First-principles data

- gas-phase reaction Sr(NEtMe)2 → SrH(NEtMe) + MeN=CHMe: r²SCAN-D4//PBE0-D3(BJ) (remark: not checked against measurements; the saddle lies below the separated products) ΔH‡_298K for a single step 81.1 kJ/mol
- gas-phase reaction In(NMe2) → InH + MeN=CH2: ωB97M-V//PBE0-D3(BJ) (remark: not checked against measurements; the saddle lies below the separated products) ΔH‡_298K for a single step 133.1 kJ/mol, Gibbs free energy of activation at 298 K and 1 bar (one step) 130 kJ/mol, Gibbs free energy of activation at 500 K and 1 bar (one step) 128 kJ/mol, Gibbs free energy of activation at 700 K and 1 bar (one step) 126 kJ/mol
- the gas-phase protolysis IrCp(CO)2 + HCl → IrCl(CO)2 + CpH: PBE0-D3(BJ)//ωB97X-D3(BJ) (remark: the same calculation in ωB97M-V missed its lab check on activation energies; a lower saddle may exist) enthalpy barrier at 298 K with respect to the free reactants on the singlet potential energy surface 122.0 kJ/mol
- gas-phase CH3CH2I activation by Co(CO)3 through oxidative addition to yield Co(C2H5)I(CO)3: PW6B95-D3(BJ)//ωB97X-D3(BJ) (remark: the same calculation in ωB97M-V missed its lab check on activation energies; backside and radical paths weren't searched) enthalpy of activation at 298 K (doublet pathway, from separated reactants) 52.9 kJ/mol
- gas-phase reaction Al(C2H5)F2 → AlHF2 + C2H4: optB88-vdW//PBE0-D3(BJ) (remark: the same calculation in ωB97M-V missed its lab check on main-group barriers) activation enthalpy ΔH‡ at 298 K, one step 145.3 kJ/mol
- vapor-phase ligand metathesis of MoCl4 with Si2H6 giving MoHCl3 and SiH3SiH2Cl: PBE0-D3(BJ)//ωB97X-D3(BJ) (remark: not checked against measurements) activation enthalpy at 298 K relative to the separated reactants on the triplet surface 80.2 kJ/mol
- gas-phase reaction RuCpEt(CO)2 + SiH4 → RuCpH(CO)2 + SiH3Et: CCSD(T)//ωB97M-V (remark: not checked against measurements; oxidative addition wasn't searched) one-step activation enthalpy at 298 K relative to the separated reactants 312.5 kJ/mol
- gas-phase reaction Pt(MeCp)Me3 + HF → PtMe3F + MeCpH: CCSD(T)//PBE0-D3(BJ) (remark: not checked against measurements; the saddle lies below the separated products; the barrier from the reactants' complex may be much higher) one-step activation enthalpy at 298 K relative to the separated reactants 74.4 kJ/mol
- the gas-phase reaction Pt(acac)2 + H2 → PtH(acac) + Hacac, acac: acetylacetonato: CCSD(T)//PBE0-D3(BJ) (remark: not checked against measurements; the saddle lies below the separated products; oxidative addition wasn't searched) one-step activation enthalpy at 298 K relative to the separated reactants 146.3 kJ/mol
- the gas-phase reaction Al(CH3)3 + SiH(OSiH3)3 → Al(Si(OSiH3)3)(CH3)2 + CH4, second reactant: a molecular model of a hydride; surface modeled: silica: PBE0-D3(BJ)//ωB97X-D3(BJ) (remark: not checked against measurements) enthalpy barrier at 298 K with respect to the free reactants on the singlet potential energy surface 115.6 kJ/mol
- gas-phase reaction SiH3(NSi2H6) → SiH(NSi2H6) + H2, NSi2H6: disilylamido: ωB97M(2)//PBE0-D3(BJ) (remark: the same calculation in ωB97M-V missed its lab check) ΔH‡_298K for a single step 264.4 kJ/mol
- gas-phase reaction Hf(CH3O)(MeCp)2(CH3) + B(OH)(OSiH3)2 → Hf(OB(OSiH3)2)(CH3O)(MeCp)(CH3) + MeCpH, second reactant: a molecular model of boron's hydroxyl; surface modeled: silica; MeCpH: 1-methylcyclopentadiene: ωB97M-V//ωB97X-D3(BJ) (remark: not checked against measurements; part of the path wasn't followed, so the barrier may be higher) enthalpy barrier at 298 K with respect to the free reactants on the singlet potential energy surface 62.0 kJ/mol
- the gas-phase ligand exchange MoO2F2 + Zn(C2H5)2 → MoO2(C2H5)F + Zn(C2H5)F: PBE0-D3(BJ)//ωB97X-D3(BJ) (remark: not checked against measurements; the saddle lies below the separated products; a lower saddle may exist) enthalpy barrier at 298 K with respect to the free reactants on the singlet potential energy surface -7.5 kJ/mol
- TaF5 + SiHCl3 → Ta(SiCl3)F4 + HF (silylation, gas phase): PW6B95-D3(BJ)//ωB97X-D3(BJ) (remark: not checked against measurements; the saddle lies below the separated products) enthalpy barrier at 298 K with respect to the free reactants on the singlet potential energy surface 164.1 kJ/mol
- gas-phase conversion of Ga(C2H5)3 to Ga(C2H5)2Cl via protonolysis by HCl with release of C2H6: ωB97M-V//ωB97X-D3(BJ) (remark: this method missed its lab check on activation energies) enthalpy barrier at 298 K with respect to the free reactants on the singlet potential energy surface 9.6 kJ/mol
- gas-phase reaction InH2(hmds) → InH + SiMe3(NHSiMe3), hmds: bis(trimethylsilyl)amido: r²SCAN-D4//PBE0-D3(BJ) (remark: not checked against measurements) ΔH‡_298K for a single step 165.5 kJ/mol
- gas-phase reaction WF6 + H2 → WHF5 + HF: PBE0-D3(BJ) (remark: not checked against measurements) one-step activation enthalpy at 298 K relative to the separated reactants 174.9 kJ/mol, activation entropy at 298 K and 1 bar for a single step, relative to separated reactants -98 J/(mol K)
- gas-phase reaction Hf(CH3O)3Cp + SiH3OH → Hf(OSiH3)(CH3O)2Cp + CH3OH, second reactant: a molecular model of a lone silanol, in its smallest model; surface modeled: silica: PW6B95-D3(BJ)//ωB97X-D3(BJ) (remark: not checked against measurements) enthalpy barrier at 298 K with respect to the free reactants on the singlet potential energy surface -23.6 kJ/mol
- gas-phase reaction BHCl2 → BCl + HCl: RPBE//PBE0-D3(BJ) (remark: the same calculation in ωB97M-V missed its lab check on main-group barriers; the saddle lies below the separated products) activation enthalpy ΔH‡ at 298 K, one step 316.7 kJ/mol
- gas-phase reaction Ti(OEt)4 → TiH(OEt)3 + MeCHO: PBE0-D3(BJ) (remark: not checked against measurements; the saddle lies below the separated products) ΔH‡_298K for a single step 210.2 kJ/mol, one-step entropy change on activation at 298 K and 1 bar -13 J/(mol K)
- gas-phase reaction Zr(NHtBu)(NMe2)3 → Zr(NH2)(NMe2)3 + Me2C=CH2: r²SCAN-D4//PBE0-D3(BJ) (remark: not checked against measurements) ΔH‡_298K for a single step 269.0 kJ/mol
- gas-phase abstraction reaction of H atoms with SiHCl3 to give SiCl3 and H2: PW6B95-D3(BJ)//ωB97X-D3(BJ) (remark: the same calculation in ωB97M-V missed its lab check on activation energies) enthalpy of activation at 298 K (doublet pathway, from separated reactants) 4.5 kJ/mol
- gas-phase reaction MoCl5 + Si(OOH)(OSiH3)3 → Mo(OOSi(OSiH3)3)Cl4 + HCl, second reactant: a molecular model of a hydroperoxide; surface modeled: silica: r²SCAN-D4//ωB97X-D3(BJ) (remark: not checked against measurements; another of the model's groups binds in the highest saddle, which may lie too low) enthalpy of activation at 298 K (doublet pathway, from separated reactants) -8.7 kJ/mol
- gas-phase reaction SiH3(vinyl) → SiH2 + C2H4: ωB97M-V//PBE0-D3(BJ) (remark: not checked against measurements) ΔH‡_298K for a single step 279.4 kJ/mol, Gibbs free energy of activation at 298 K and 1 bar (one step) 278 kJ/mol, Gibbs free energy of activation at 500 K and 1 bar (one step) 278 kJ/mol, Gibbs free energy of activation at 700 K and 1 bar (one step) 277 kJ/mol